Simulation summary

PET-MAD-S 1.6 (machine-learned potential) gives CaHfS3 [P3m1] (remark: doubtful: it relaxed to a cell whose proportions differ from the given one's by over 8%) a lowest optical phonon at the zone centre (negative if imaginary) of 95.88 cm⁻¹.